First-principles data

the study of a defect (r²SCAN, against HSE06's band edges) run on Bi2MgO5 [Pbca], substitutional Cu on the Mg site (CuMg) finished: formation energy of the defect with the Fermi level at mid-gap, under growth conditions that favour it = 0.40 eV
G0W0 with spin-orbit coupling run on ordered Cd0.8Zn0.2Se [R3m] finished: calculated VBM–CBM gap = 1.7 eV
HSE06 run on Ti3GeO8 [Cmmm] finished: calculated VBM–CBM gap = 3.1 eV
r²SCAN+rVV10 run on La3Bi2Te [Immm], neutral Te vacancy finished: net moment change per monovacancy (ΔM_vac) = 0.00 μB
r²SCAN run on Ca2MgPt2 [Immm] finished: magnetic moment per atom = 0.0 Bohr magnetons per atom
HSE06+D3 run on Bi(SO4)F3 [P212121] finished: magnetic moment per atom = 0.0 Bohr magnetons per atom
OFR2 run on Ti2AlN [P63/mmc] finished: ΔH_f = -1.3 eV per atom
r²SCAN run on Zr2Be2Pb [P4/mbm] finished: G-modulus = 79 GPa, Young's modulus E = 193 GPa